Calculated properties

r2SCAN gives the (1 1 0) facet of tetragonal Pd₂Cu₃ (P4/mmm) a surface energy per unit area of 1.62 J m⁻².

the study of a defect in DD-RSH-CAM (with r2SCAN+rVV10's lattice and size correction) predicts that Ca at the Al position in rhombohedral MgAl₂Se₂S₂ (R3̄m) has a donor level below the CBM (DD-RSH-CAM) of 2.77 eV, a DD-RSH-CAM acceptor transition level of the defect relative to the valence band maximum of 1.22 eV and a deepest defect level from the nearest band edge (DD-RSH-CAM) of 1.22 eV.

vdW-DF-cx predicts that LiTl3O2 (C2/m) has a formation enthalpy of -0.82 eV atom⁻¹.

HSE06 gives orthorhombic BaHgS₂ (Pmc2₁) a theoretical smallest valence-to-conduction band separation at the same k-point of 2.03 eV.

r2SCAN predicts that cubic W₁₅Mo₁₆Cr (F4̄3m) has a theoretical energy band gap of 0.00 eV.

r2SCAN predicts that the (0 0 1) facet of tetragonal Gd₂CoGa₄Ge₂ (I4/mmm) has a vacuum work function of 2.99 eV.

r2SCAN predicts that a He interstitial defect in monoclinic Ti₃NbC (C2/m) has an Eb of one added He atom of -2.23 eV, a lattice volume expansion due to a single helium interstitial of 4.9 Å3 and a change in total magnetic moment of the cell on adding one He atom of 0.00 Bohr magnetons.

HSE06 with spin-orbit coupling where it matters, averaged at 300 K, over all directions gives BaMg2P2 (P-3m1) a direction-averaged hole mass from HSE06 of 0.72 m_e.

RPBE predicts that the (0 0 1) facet of stannite-type copper cadmium tin selenide has an ionisation energy of 4.87 eV.

r2SCAN gives Ta5Nb4 (Fmmm) an incompressibility of 191 GPa.

r2SCAN predicts that monoclinic AgSi₁₅B₈P₈ (C2) has a theoretical energy band gap of 0.00 eV.

rev-vdW-DF2 predicts that In2TeS (P3m1) has a net magnetic moment μ of 0.00 μB/atom.

r2SCAN predicts that the (1 1 1) facet of CsCl-type NiGa (nonmagnetic calculation) has a surface energy per unit area of 1.42 J m⁻².

r2SCAN+rVV10 gives trigonal TlInSe (P31m) a net magnetic moment μ of 0.00 μB/atom.

HSE06 gives chalcopyrite silver gallium ditelluride a theoretical energy band gap of 1.25 eV. Experiment gives it a band gap of 1.32 eV (chalcopyrite, direct).

HSE06 gives monoclinic NaBi₅Ta₄O₁₈ (Cm) a theoretical energy band gap of 4.22 eV.

LDA predicts that hexagonal ThPdAl (P6̄2m) has a G-modulus of 46 GPa and a modulus of elasticity in tension of 122 GPa.

r2SCAN gives VNi15Al4 (P4/mmm) an rms electron velocity at the Fermi level of 2.30 10⁵ m/s, a plasma frequency along the a axis of 2.75 eV, a ħω_p,b of 2.75 eV and a plasma frequency along the c axis of 1.66 eV.

r2SCAN+rVV10 predicts that a neutral Se monovacancy in monoclinic Ba₂GeSe₄ (P2₁/m) (Se-rich growth conditions) has an energy of formation of 1.73 eV.

r2SCAN gives calcite lutetium orthoborate (R3̄c) a G-modulus of 70 GPa and a modulus of elasticity in tension of 184 GPa.

HSE06 predicts that HgSO4 (Pmn21) has a net magnetic moment μ of 0.00 μB/atom.

r2SCAN predicts that the (0 0 1) facet of triclinic InNbO₃ (P1) has a surface energy per unit area of 0.56 J m⁻².

r2SCAN, against HSE06's band edges gives interstitial C in BaMg2O3 (Immm) an EC − ED of 2.40 eV, an acceptor ionization energy of 3.83 eV and a trap depth of the deepest defect level, relative to the nearest band edge of 2.30 eV.

r2SCAN+rVV10 predicts that monoclinic FeVTe₂ (P2₁/c) (remark: the magnetic order is undecided) has a max. atomic moment of 2.90 Bohr magnetons and a μ_0M_s of 0.00 T.